Computed values

[r2SCAN] Ga3Au2Pd (P2_1/m, #11): mean energy of a set of vacancies = 0.40 eV
[r2SCAN] GaCo5Mn4 (P4/mmm, #123): mean energy of a set of vacancies = 1.16 eV
[r2SCAN] ScSb2 (I4/mcm): mean energy of a set of vacancies = 1.28 eV
[r2SCAN] Al8Fe4Gd (I4/mmm, #139): mean energy of a set of vacancies = 1.94 eV
[r2SCAN] L12 Al3Y: mean energy of a set of vacancies = 1.30 eV
[PBEsol] CoScSi (P-62m, #189): mean energy of a set of vacancies = 2.22 eV
[r2SCAN+rVV10] NiGeSb (Pbca, #61): mean energy of a set of vacancies = 1.98 eV
[r2SCAN] Sn2Al2Ba3 (Immm, #71): mean energy of a set of vacancies = 1.61 eV
[r2SCAN] Y2FeCo2 (Immm): mean energy of a set of vacancies = 1.65 eV
[PBEsol] GaSc3 (P6_3/mmc, #194): mean energy of a set of vacancies = 1.26 eV
[r2SCAN] Ni3Lu2Si (P6_3/mmc, #194): mean energy of a set of vacancies = 1.59 eV
[r2SCAN] CoGa2 (P4/mmm): mean energy of a set of vacancies = 0.95 eV